First-principles data

crystal  symmetry  system  method  remark  result
Ag3Al5  P4mm  -  MS-B86bl  -  volume 16.4 Å³/atom
V4SnTe8  F-43m  -  LDA  -  density of states within about 0.4 eV of the Fermi level 0.647 states/eV per atom; spin polarisation near the Fermi level -8.86 %; largest spin moment on one atom 1.009 μB
Au2InSn  R3m  -  HSE06  doubtful  mean Fermi velocity 11.82 10⁵ m/s
V2TaMoSi4  Pmm2  -  PBEsol  -  resistivity at 300 K 25.6 μΩ cm
NbRuZn2  P4/mmm  -  HSE06  -  formation energy -0.11 eV/atom
zinc aluminate spinel  Fd-3m  uniaxial [111] strain of -1.5%  HSE06  -  calculated smallest direct gap 5.957 eV
Sb2SnSe5  P1  -  rVV10  -  volume 33.3 Å³/atom
KBa2SbO  P4/mmm  -  MACE-MPA-0+D3(BJ) (machine-learned potential)  -  volume 30.4 Å³/atom
TaTiGeSi3  C2  -  HSE06  -  formation energy -0.49 eV/atom
In2Al2PAs3  P3m1  -1.2% biaxial strain in the (10-10) plane  r²SCAN  -  volume 24.5 Å³/atom
Mg2V3O8  P6_3mc  in the Mg2Mo3O8 lattice  PBEsol  -  largest spin moment on one atom 0.808 μB
Bi2O2Se  I4/mmm  +2% biaxial strain in the (100) plane  PBEsol  -  energy relative to the unstrained cell 6.358 meV/atom; mean in-plane stress, positive in tension 2.734 GPa